DFT results

Co2(AsO4)Cl [P21/m] was studied in r2SCAN, where its formation energy per atom equals -1.3 eV per atom. MgAlCrS4 [Imma] was studied in r2SCAN, where its formation energy per atom equals -1.3 eV per atom. Within r²SCAN+D4, C2S7Cl6 [P-1] is found to have a formation energy per atom of -0.1 eV per atom. Within r2SCAN, La$_3$ScO$_6$ [No. 148] is found to have a formation energy per atom of -3.7 eV per atom. SrScSi$_4$N$_7$ [No. 186] was studied in r2SCAN, where its formation energy per atom equals -1.5 eV per atom. SrB$_2$Se$_4$ [No. 97] was studied in HSE06+D3, where its formation energy per atom equals -0.8 eV per atom. Within r2SCAN, FeCo$_3$Ge [No. 63] is found to have a formation energy per atom of -0.1 eV per atom. YCo$_2$Ge$_2$ [No. 139] (spin-paired calculation) was studied in r2SCAN, where its formation energy per atom equals -0.5 eV per atom. Ba$_2$PBr [No. 166] was studied in r²SCAN+rVV10, where its formation energy per atom equals -1.9 eV per atom. Within r²SCAN+rVV10, Al$_2$SiTe [No. 122] is found to have a formation energy per atom of -0.2 eV per atom. Within r2SCAN, SrPd$_2$As$_2$ [No. 139] is found to have a formation energy per atom of -0.8 eV per atom. Within r²SCAN+rVV10, CdIn$_4$Sb$_4$S [No. 160] is found to have a formation energy per atom of -0.3 eV per atom. Within r²SCAN+U, Ba2MgFe2B2P4O18 [P1] is found to have a formation energy per atom of -2.7 eV per atom. Within r²SCANh, ZnV3O7 [Pnma] is found to have a formation energy per atom of -2.5 eV per atom. Sr$_4$RhSbO$_8$ [No. 65] (spin-paired calculation) was studied in r2SCAN, where its formation energy per atom equals -2.4 eV per atom. Mn$_2$CoGe [No. 44] was studied in r2SCAN, where its formation energy per atom equals -0.1 eV per atom. Within r²SCAN+rVV10, AcBiSe [No. 139] is found to have a formation energy per atom of -1.7 eV per atom. Within r2SCAN, Ti$_6$AuGa$_5$ [No. 71] is found to have a formation energy per atom of -0.5 eV per atom. Within r2SCAN, MnZn$_2$Ga [No. 123] is found to have a formation energy per atom of -0.1 eV per atom. Sc$_2$TiN$_3$ [No. 139] was studied in r2SCAN, where its formation energy per atom equals -2.1 eV per atom. Within r2SCAN, V6IrSi [Pm-3] is found to have a formation energy per atom of -0.5 eV per atom. Within r2SCAN, Mn$_4$As$_3$ [No. 12] is found to have a formation energy per atom of -0.4 eV per atom. SrBiO3 [P21/c] was studied in HSEsol, where its formation energy per atom equals -1.9 eV per atom. cubic BaZrO$_3$ was studied in r2SCAN, where its formation energy per atom equals -3.6 eV per atom. In experiments on BaZrO3 (Pm-3m), the formation enthalpy is -1779.5 kJ/mol (298 K). Within r2SCAN, chalcopyrite CuAlS$_2$ is found to have a formation energy per atom of -1.0 eV per atom. BaCuP [No. 194] was studied in r2SCAN, where its formation energy per atom equals -0.9 eV per atom. Within r²SCAN+U, K$_2$CeMnO$_4$ [No. 10] is found to have a formation energy per atom of -2.5 eV per atom. TiMn$_6$Al$_5$ [No. 71] was studied in r2SCAN, where its formation energy per atom equals -0.2 eV per atom. Within r2SCAN, Heusler Co$_2$TaAl is found to have a formation energy per atom of -0.5 eV per atom. Mn$_2$Fe$_5$Al [No. 139] was studied in r2SCAN, where its formation energy per atom equals 0.0 eV per atom. Within r2SCAN, tetragonal BaO$_2$ [No. 139] is found to have a formation energy per atom of -2.1 eV per atom. Measurements on BaO2 (I4/mmm) find a formation enthalpy of -634.3 kJ/mol (single crystal, 298 K). Within r2SCAN, L12 Mn$_3$Sb [No. 221] is found to have a formation energy per atom of -0.1 eV per atom.